c-BN, nearest-neighbor Hᵢ–O_N pair, charge +1, spin 1/2, about C3v symmetry, nucleus: B with 4 N at 1.54 to 1.57 Å, 3.32 Å from the atom with the most spin, mean of 3 alike | DD-PBE0 on HSE06 geometries (remark: this charge is never the stable one) | isotropic ¹¹B hyperfine coupling a: 14.7 MHz | axial ¹¹B hyperfine coupling b (A∥ = a + 2b): 1.90 MHz | quadrupole coupling eQVzz/h of ¹¹B: -0.31 MHz | net spin on the atom (in its Voronoi cell): 0.017 electrons